Pb$_2$YNbO$_6$ in C2/m
functional: DFT (PBEsol)
computed band gap E$_g$: 1.93 eV